diamond cubic Si (Fd-3m), Au on Si's site next to Ga on Si's site, net spin 1 μB at charge +1 and 2 μB at charge 0
functional: HISS
remark: the spin is unsure; such values missed their lab check
energy released on relaxing charge state +1 from the equilibrium geometry of charge state 0 to its own: 0.10 eV
electron–phonon coupling strength (Huang–Rhys factor) in charge state +1, from the geometry of charge state 0: 6.4
ħΩ (charge +1, +1/0 configuration coordinate): 16 meV
energy released on relaxing charge state 0 from the equilibrium geometry of charge state +1 to its own: 0.11 eV
electron–phonon coupling strength (Huang–Rhys factor) in charge state 0, from the geometry of charge state +1: 6.8
ħΩ (charge 0, +1/0 configuration coordinate): 17 meV

non-crystalline In–Ga–Zn oxide with [In]:[Ga]:[Zn] = 1:4:1, Ga atom (bonded to 4 O at 1.83 to 1.89 Å) (the higher in coupling of 2 such), sample 3, generated by quenching, no defect introduced
functional: HSE06 on r2SCAN geometries
remark: such values missed their lab check; a learned potential made the glass
C_Q(⁷¹Ga): -13.1 MHz

amorphous In-Ga oxide (In:Ga = 1:2), O atom (of a hydroxyl; neighbours In at 2.22 Å (which has 6 O), In at 2.24 Å (7 O), In at 2.35 Å (6 O); H at 0.984 Å; 0.98 Å from the defect) at interstitial H (charge +1; as a hydroxyl; nearest metals Ga at 2.4 Å, In at 2.6 Å, In at 2.7 Å, In at 2.9 Å and Ga at 3.1 Å)
functional: r2SCAN
remark: not checked against measurements; a learned potential made the glass; without the cell's charged background, about 0.2 eV higher per unit of positive charge; with the core hole its sign may differ
initial-state O 1s binding energy relative to the average for oxygen in the defect-free film: 0.43 eV
initial-state contribution to the O 1s binding energy shift, referenced to the same atom with no defect present: 0.71 eV

cubic Y2O3 (Ia-3), Ge on Y's site next to Zr on Y's site, charge +1, spin 1/2, on the Y site with 6 O at a mean 2.28 Å and the Y site with 6 O at a mean 2.28 Å, about C1 symmetry, nucleus: Zr with 6 O at 2.00 to 2.21 Å, part of the defect, 3.87 Å from the atom with the most spin
functional: DD-PBE0 on HSE06 geometries
remark: this charge is never the stable one
e²qQ/h (⁹¹Zr): -43.3 MHz
Voronoi atomic spin population ρ: 0.005 electrons

GaF3(01-12) with a single extra GaF3 formula unit, ligand transfer F* + HCl → Cl* + HF, which hands Cl to the added Ga atom (originally bonded to 6 F), surface unit cell of 2.01 nm²
functional: r2SCAN+rVV10
remark: this method missed its lab check on barriers; a barrierless path may exist; a surface atom is also pulled from its site; the saddle may be that of another motion
E_a from the adsorbed state: 0.35 eV
E_TS − E_separated reactants: 0.06 eV
reverse barrier from the adsorbed products: 1.39 eV

non-crystalline In–Ga–Zn oxide with [In]:[Ga]:[Zn] = 2:1:3, O atom (bonded to 2 In and 1 Zn at 1.98 to 2.09 Å), sample 5, generated by quenching, no defect introduced
functional: HSE06 on r2SCAN geometries
remark: such values missed their lab check; a learned potential made the glass
¹⁷O quadrupolar coupling constant C_Q: 5.26 MHz

cyclic adsorbate cyclo[C(CHCH3)CH(O)CHCHCH] on a Rh(100) slab
functional: optB88-vdW//rev-vdW-DF2
remark: the same calculation in rev-vdW-DF2 missed its lab check
formation energy referenced to gas-phase CH4, H2O and H2: 5.56 eV

Er/Ta co-substituted anatase TiO2 with 1 Er and 1 Ta on the Ti sublattice per 16 f.u., lowest-energy config. found, stress σ = 0, s.g. P1
functional: HSE06 on r2SCAN+rVV10 geometries
remark: not checked against measurements; 4f levels left out
calculated band gap: 3.66 eV

zirconium disilicide (#63), chlorine in an interstitial position (Cl_{i}), energetically most favorable site, gaseous Cl2 as the Cl reservoir
functional: PBEsol on rescaled r2SCAN geometries
remark: not checked against measurements
E_sol (no ZPE): 3.86 eV
E_sol incl. r2SCAN ZPE: 3.88 eV

polar orthorhombic (Pca21) Hf0.5Zr0.5O2 with Sc on 12.5% of the cation sites and Mo on 6.25% of the cation sites, zero pressure, single Hf13Zr13Sc4Mo2O64 SQS realization, uniform (no nucleation or domain walls) switching via Pbcm with through-plane O displacement past the cations
functional: HSE06 on r2SCAN+rVV10 geometries
calculated band gap (at the transition state): 2.47 eV

the reaction cyclo[CCH(O)CH2CH2CCHCH2CH2]* + O* → cyclo[CCCH2CH2CCH(O)CH2CH2]* + OH* on Ir(100)
functional: optB88-vdW//rev-vdW-DF2
remark: not checked against measurements
energy change of the surface reaction, each species adsorbed on its own: -0.45 eV

non-crystalline In–Ga–Zn oxide with [In]:[Ga]:[Zn] = 2:1:1, O atom (bonded to 2 In, 1 Ga and 1 Zn at 1.89 to 2.23 Å), sample 8, generated by quenching, no defect introduced
functional: HSE06 on r2SCAN geometries
remark: such values missed their lab check; a learned potential made the glass
¹⁷O quadrupolar coupling constant C_Q: 2.50 MHz